ZrO2 (Ccce), La dopant on a Zr site (LaZr), doped at 1 in 8, biaxially strained by +1.5% in the (110) plane by PBE → calculated largest energy gap near the Fermi level 4.054 eV, calculated energy of the lowest unoccupied state relative to the highest occupied state 0.000 eV; vs experimental value: ZrO2 (phase not stated): band gap 5.8 eV (gate oxide)